{"compound": "NbRuPtAl intermetallic", "space_group": "I-4m2", "method": "HSE06 hybrid DFT", "c33 [GPa]": 400.5, "c44 [GPa]": 81.24, "Poisson's ratio νH in the Hill approximation": 0.341}
{"compound": "Cu2AuAsSe4", "space_group": "I-42m", "method": "DFT (PBEsol)", "c33 [GPa]": 81.75, "c44 [GPa]": 26.44, "highest phonon frequency at q = 0 for the cell used in the calculation [cm-1]": 224.1, "Poisson's ratio νH in the Hill approximation": 0.372, "polycrystalline longitudinal sound velocity [km/s]": 3.804, "transverse sound velocity vt of the polycrystalline aggregate [km/s]": 1.717}
{"compound": "Rb2HfCl4Br2", "space_group": "I4/m", "method": "DFT (PBEsol)", "c33 [GPa]": 14.55, "c44 [GPa]": 4.85, "Poisson's ratio νH in the Hill approximation": 0.287, "polycrystalline longitudinal sound velocity [km/s]": 2.032, "transverse sound velocity vt of the polycrystalline aggregate [km/s]": 1.110, "Debye temperature from elastic wave velocities [K]": 117.8}
{"compound": "RbCdP", "space_group": "P63/mmc", "method": "DFT (PBEsol)", "c33 [GPa]": 37.53, "c44 [GPa]": 13.93, "Poisson's ratio νH in the Hill approximation": 0.235, "polycrystalline longitudinal sound velocity [km/s]": 3.736, "transverse sound velocity vt of the polycrystalline aggregate [km/s]": 2.198, "Debye temperature from elastic wave velocities [K]": 235.4}